Computed values

formula; space group; case; functional; result
monoclinic Cu2Ir7La3; C2/m, #12; neutral Ir-site vacancy (VIr) (7-fold site), 36-atom host supercell; GGA-PBEsol; DOS within ~0.4 eV of EF 0.668 states/eV per atom
monoclinic Sn3GaPt2Ca2; Cm, #8; neutral Ga-on-Pt antisite defect (GaPt) (next to 3 Ca, 2 Ga and 4 Sn), 32-atom host supercell; GGA-PBEsol; DOS within ~0.4 eV of EF 0.326 states/eV per atom
trigonal GaGeSb; P-3m1, #164; As atom occupying a Ge lattice site (AsGe), 1/8 substitution; r²SCAN; DOS within ~0.4 eV of EF 0.126 states/eV per atom
Pt9AuCu2; P4/mmm; neutral Pt vacancy (site 4 of 4), 48-atom cell; GGA-PBEsol; DOS within ~0.4 eV of EF 0.930 states/eV per atom
orthorhombic AgSrBa2; Pnma, #62; -; r²SCAN; DOS within ~0.4 eV of EF 1.174 states/eV per atom
rhombohedral Ti3NbHfC5; R3m, #160; W atom occupying a Ti lattice site (WTi) (site 3 of 3), 1/12 substitution; MS1; DOS within ~0.4 eV of EF 0.230 states/eV per atom
tetragonal Rh2SrSiAs; I4mm, #107; -; HSE; DOS within ~0.4 eV of EF 0.370 states/eV per atom
Hf2Ni3CuAl2; P3m1; -; HSE; DOS within ~0.4 eV of EF 0.336 states/eV per atom
monoclinic In7Au2Ba3; C2/m, #12; neutral Ba-site vacancy (VBa) (16-fold site), 36-atom host supercell; r²SCAN; DOS within ~0.4 eV of EF 0.455 states/eV per atom
orthorhombic Cu3Hf; Pmmn, #59; -; SOGGA; DOS within ~0.4 eV of EF 0.462 states/eV per atom
monoclinic Ni2Zr3Si4; C2/m, #12; neutral Si-site vacancy (VSi) (3-fold site), 27-atom host supercell; GGA-PBEsol; DOS within ~0.4 eV of EF 0.513 states/eV per atom
ScMnCo2C; P2/m; neutral C vacancy, 30-atom cell; r²SCAN; "DOS within ~0.4 eV of EF 0.614 states/eV per atom; spin polarisation of the electronic states near the Fermi level -6.01 %; total spin moment ms of the cell 27.53 μ_B; largest local spin magnetic moment μ_spin 3.041 μ_B"
hexagonal Zn6Au4Sr; P-6m2, #187; Cd atom occupying an Au lattice site (CdAu) (9-fold site), 12.5% Cd-doped; r²SCAN+SOC; DOS within ~0.4 eV of EF 0.351 states/eV per atom
Sr5As3; P63/mcm; Si substituting for As, 1 in 12; GGA-PBEsol; DOS within ~0.4 eV of EF 0.269 states/eV per atom
tetragonal Au7InGe2; I4/mmm, #139; Ni atom occupying an Au lattice site (NiAu) (4-fold site), 14.3% Ni-doped; r²SCAN; DOS within ~0.4 eV of EF 0.394 states/eV per atom
TaMoN; P4/nmm; Ca substituting for Ta, 1 in 8; GGA-PBEsol; DOS within ~0.4 eV of EF 0.298 states/eV per atom